Calculated properties

With r²SCAN, we obtain for a Zn atom (bonded to 4 O; 3.88 Å from the defect) at interstitial H (charge +1; as a hydroxyl; nearest metals Zn at 2.4 Å, In at 2.6 Å, In at 2.7 Å, Zn at 2.9 Å and Zn at 3.0 Å) in InGaZnO4 quenched into the amorphous state at 3 K ps⁻¹ (remark: not checked against measurements; a learned potential made the glass; without the cell's charged background, about 0.2 eV higher per unit of positive charge; with the core hole its sign may differ) an initial-state Zn 1s core-level shift (CLS) from the mean Zn binding energy in the defect-free film of 0.05 eV and an initial-state Zn 1s core-level shift (CLS) from the same atom's binding energy in the pristine structure of 0.05 eV.